First-principles data

Crystal, Symmetry, System, Functional, Result
Zn5Se4S, R3m, -, r2SCAN, computed Kane energy E_P of the lowest direct interband transition 6.71 eV
Cd(C5H3O2N2)(N3), "P21/c, No. 14", -, r2SCAN, electronic dielectric permittivity ε_el (r2SCAN meta-GGA) 2.91
TlYSe4, P4/nbm, -, r2SCAN, mean atomic volume 27.1 Å^3/atom
Mg2Pd3Sb, P-3m1, -, r2SCAN, net spin moment 0.00 μB per atom
Sc3Pt4Zn, P4/mmm, -, r2SCAN, K_0 159 GPa
Ta4N5, "I4/m, No. 87", (001) facet, r2SCAN, workfunction 2.92 eV
Ni2MnIn, "Fm-3m, No. 225", (221) facet, r2SCAN, workfunction 4.20 eV
Ag8In, "I4/mmm, No. 139", -, "phonons alone in r2SCAN, at 300 K", "electron mean free path λ at 300 K (r2SCAN, with any SOC correction) 25.6 nm; phonon-limited electrical resistivity at 300 K (r2SCAN, including any spin-orbit correction) 4.21 μΩ·cm"
pyrite-type rhodium dioxide, -, -, r2SCAN, "maximum on-site magnetic moment 0.34 μ_B; magnetisation μ_0M 0.33 T; absolute spin polarisation at the Fermi level 29 %; lowest energy among non-FM spin configurations, referenced to FM 30 meV per magnetic atom"
calcium metaborate-I, -, -, r2SCAN+rVV10, net spin moment 0.00 μB per atom
Sc4AsS3, "R-3m, No. 166", spin-orbit: if heavy, r2SCAN, "r2SCAN logarithmically averaged phonon energy ħω_log, with the spin-orbit coupling correction if any 18.4 meV; London magnetic penetration depth of the defect-free crystal (r2SCAN plus any SOC correction) 49 nm; clean-limit coherence length (r2SCAN, with any SOC correction) 240 nm; relative spread of the superconducting gap over the Fermi surface (r2SCAN, with any SOC correction) 81 %; λ⟨ω²⟩ (r2SCAN, with any SOC correction) 257 meV²"
potassium lanthanum tungstate, "C2/m, No. 12", -, HSE06, net spin moment 0.00 μB per atom